Within LAK on r2SCAN geometries, an In atom (neighbours O at 2.07, 2.15, 2.21, 2.22, 2.24 and 2.27 Å; nearest metal Ga at 3.04 Å; 3.03 Å from the defect) at interstitial H (charge 0; as H on metal; nearest metals Zn at 1.7 Å, Zn at 1.8 Å, In at 3.0 Å, Zn at 3.1 Å and Ga at 3.5 Å) in low-density non-crystalline InGaZnO4 (mass density 5.24 g/cm³) (remark: a learned potential made the glass; the structure isn't a minimum in HSE06; the isotropic part lacks core polarization; this form is never the stable one in HSE06) is found to have an isotropic hyperfine interaction with the indium-115 nucleus of -28.0 MHz, a ¹¹⁵In hyperfine interaction along the principal axis of weakest coupling of -27.7 MHz, a ¹¹⁵In A-tensor principal value (middle by absolute value) of -28.0 MHz and a principal ¹¹⁵In hyperfine coupling constant of greatest magnitude of -28.3 MHz.

An In atom (neighbours O at 2.05, 2.09 and 2.22 Å; nearest metal Zn at 3.09 Å; 2.04 Å from the defect) with the most spin in its sphere at an O vacancy (charge +1; the missing O was bonded to 1 In and 3 Zn; nearest metals In at 2.0 Å, Zn at 2.4 Å, Zn at 2.5 Å, Zn at 2.7 Å and Zn at 3.7 Å) in non-crystalline In–Ga–Zn oxide with [In]:[Ga]:[Zn] = 5:1:6 was studied in LAK on r2SCAN geometries (remark: not checked against measurements; a learned potential made the glass; the isotropic part lacks core polarization; this form is never the stable one in HSE06), where its isotropic hyperfine interaction with the indium-115 nucleus equals 4748 MHz, its ¹¹⁵In hyperfine interaction along the principal axis of weakest coupling equals 4636 MHz, its ¹¹⁵In A-tensor principal value (middle by absolute value) equals 4640 MHz and its principal ¹¹⁵In hyperfine coupling constant of greatest magnitude equals 4968 MHz.